Computed values

[r2SCAN meta-GGA] Heusler ScPd₂In: λ = 0.45, share of the total EPC constant due to the three lowest-frequency phonon branches = 54 %, critical temperature for superconductivity = 0.38 K, superconducting Tc from anisotropic theory = 0.49 K, Tc (McMillan) = 0.45 K, Allen-Dynes superconducting critical temperature = 0.46 K
[HSE06 + SOC] defect chalcopyrite CdGa2S4 (I-4), holes: 600 K Seebeck coefficient when doped to 1e+18 carriers per cubic centimeter = 751 μV K⁻¹, 600 K Seebeck coefficient when doped to 1e+19 carriers per cubic centimeter = 553 μV K⁻¹, 600 K Seebeck coefficient when doped to 1e+20 carriers per cubic centimeter = 356 μV K⁻¹, 600 K Seebeck coefficient when doped to 1e+21 carriers per cubic centimeter = 171 μV K⁻¹